Calculations on Pt6CuSb [Fm-3m] with DFT-r2SCAN yield a lattice constant a of 7.915 Å. Calculations on a neutral Ga-on-In antisite (site 2 of 2) in In3GaN4 [R-3m] (32-atom cell, from the pure elements) with TPSS (remark: doubtful: it includes the strain energy of another functional's geometry) yield a defect formation energy of -0.42 eV.